| crystal | space group | functional | result |
|---|---|---|---|
| NpZrS4 | C2/m | r2SCAN+rVV10 | avg. Bader vol. (Np) 18.9 Å³; avg. Bader vol. (Zr) 12.6 Å³; avg. Bader vol. (S) 29.8 Å³ |
| ScMg5Au6 | Immm | r²SCAN | unscreened Drude plasma energy 6.18 eV; smallest eigenvalue of the unscreened plasma frequency tensor 5.64 eV; lowest volume plasmon energy Ep 8.87 eV; plasmonic FOM (−Re ε/Im ε) at 633 nm 1.5; solar absorptance αs (opaque) 19 %; luminous transmittance of a 10 nm thick film 28 % |
| C14H15FN4O4 | P-1 | r2SCAN+rVV10 | average volume per atom 8.8 Å^3/atom |
| C16H13IN2S | P-1 | HSE06 | calculated direct gap Eg^dir 3.51 eV; calculated Eg^SOC 3.21 eV; calculated minimum direct band gap with spin-orbit coupling 3.27 eV |
| potassium hexafluorocuprate(III) | P21/c | r²SCAN | nearest-neighbour Cu–F distance 1.89 Å; nearest-neighbour K–F distance 2.53 Å |
| K2PuHfO6 | Fm-3m | r²SCAN | net magnetization 0.00 μB per atom |
| Ba2Pt2Al | R-3m | r2SCAN+rVV10 | average volume per atom 31.7 Å^3/atom |
| B18H16S2 | P21/c | r2SCAN+rVV10 | B 2p PDOS per atom integrated over occupied states 2.4; band center ε_2p − E_VBM of occupied B states -2.88 eV; H 1s PDOS per atom integrated over occupied states 0.9; band center ε_1s − E_VBM of occupied H states -2.62 eV; S 3p PDOS per atom integrated over occupied states 3.8; band center ε_3p − E_VBM of occupied S states -3.86 eV |
| PrSbO4 | P21/c | r²SCAN | nearest-neighbour Sb–O distance 1.92 Å; nearest-neighbour Pr–O distance 2.37 Å |
| LiDySe2 | R-3m | r²SCAN | nearest-neighbour Li–Se distance 2.84 Å; nearest-neighbour Dy–Se distance 2.85 Å |
| CoAl3 | P42/mnm | r²SCAN | average volume per atom 15.0 Å^3/atom |
| V4Fe5Al | P4/mmm | r²SCAN | avg. Bader vol. (V) 10.3 Å³; avg. Bader vol. (Fe) 14.9 Å³; avg. Bader vol. (Al) 7.1 Å³ |
| TlVO2F2 | P21/m | r²SCAN | Bader partial charge averaged over Tl sites 0.91 e; Bader partial charge averaged over V sites 2.38 e; Bader partial charge averaged over O sites -0.93 e; Bader partial charge averaged over F sites -0.71 e |
| Ba3Cu4Si2 | C2/m | r²SCAN | average volume per atom 24.2 Å^3/atom |
| CuInPoSe | I212121 | r2SCAN+rVV10 | σ_abs/V for a small spherical nanoparticle in water at λ = 400–700 nm 11 μm²/μm³; σ_abs/V for a small spherical nanoparticle in water at λ = 700–1350 nm 3.7 μm²/μm³ |
| Sc6Ru5Pt | Immm | r²SCAN | Sc 3d PDOS per atom integrated over occupied states 1.8; occupied Sc 3d band centre relative to EF -1.92 eV; Ru 4d PDOS per atom integrated over occupied states 7.6; occupied Ru 4d band centre relative to EF -1.68 eV; Pt 5d PDOS per atom integrated over occupied states 9.0; occupied Pt 5d band centre relative to EF -3.74 eV |